DFT results

a-SiO2 with a surface OH coverage of 4.1 per nm², reaction [C4H10O2Si]H* + MoO2Cl2 → [C4H10O2Si]MoO2Cl* + HCl at a full inhibitor layer of butyltrihydroxysilane (bound by Si(nBu)(OH)3 + H* → SiC4H11O2* + H2O; 2.8 per nm²), less one molecule per cell,, 1.45 nm² cell
functional: HSE06-D3(BJ)//r²SCAN+rVV10
remark: not checked against measurements; an unconfirmed saddle; one patch of a glass that a learned potential made; the slab has a lower form
ETS − E(separated reactants): -0.31 eV
activation barrier from the adsorbed state: 0.72 eV

a-Si3N4 with 4.3 NH2/nm² and 4.3 NH/nm², reaction N-[C4H8O]* + Hf(MeCp)2Me(OMe) → N-Hf(MeCp)2(OMe)* + [C4H8O]Me* (Hf(MeCp)2Me(OMe) = methoxo(methyl)bis(methylcyclopentadienyl)hafnium) at a full inhibitor layer of butanal (bound by butanal → C4H8O*; 0.9 per nm²), 1.16 nm² cell
functional: HSE06-D3(BJ)//r²SCAN+rVV10
remark: not checked against measurements; a structure isn't fully relaxed; from a constrained structure, not a true saddle; its edge-sharing tetrahedra may be unusually reactive; one patch of a glass that a learned potential made; the slab has a lower form
ETS − E(separated reactants): 3.43 eV
activation barrier from the adsorbed state: 4.64 eV